Computed values

compound & case & theory & remark & result \\
\hline
clean GaAs(110) & Cl atom (in Cl3Hf; bonded to Hf; one of 3 alike) of the adsorbed product of the step HfCl4 → HfCl3* + Cl*, coverage 0.74 × 10¹⁴ cm⁻² & PBEsol ΔSCF on r²SCAN+rVV10 geometries & its lab check passed, but had no case like this; the product may have lower forms & core-level Cl 2p3/2 binding energy (from the vacuum level of the adsorbate-free surface, calibrated to one measured line) 204.70 eV \\
the reaction cyclo[CCHCH2CH(O)CHCH]* → cyclo[CCHCHCH(O)CHCH]* + H* on Ru(10-15) & - & harmonic transition-state theory on RPBE//rev-vdW-DF2 & - & log10 of the forward rate constant in s⁻¹ (200 °C) 9.1; log10 of the forward rate constant in s⁻¹ (300 °C) 9.8; log10 of the forward rate constant in s⁻¹ (400 °C) 10.3; log10 of the backward rate constant in s⁻¹ (300 °C, per site at unit coverages) 3.6 \\
substitutional Ni on one Si site 4.2 Å below the Si-terminated TaSi$_{2}$(10$\bar{1}$2) surface & - & rev-vdW-DF2 & - & height of Ni above the clean surface's top atoms -4.08 Å; displacement of Ni from the lattice site 0.08 Å; distance from Ni to the nearest Si 2.43 Å; distance from Ni to the nearest Ta 2.63 Å; Bader charge of Ni -0.46 e; largest displacement of a host atom 0.23 Å \\
bare W(110) & reaction Et2S → C2H5S* + C2H5* (Et2S = diethyl sulfide), 1.13 nm² cell & rev-vdW-DF2//r²SCAN+rVV10 & r2SCAN+rVV10 missed its lab check on barriers & activation barrier (from the adsorbed state) 0.81 eV; transition-state energy (relative to the separated reactants) -1.35 eV \\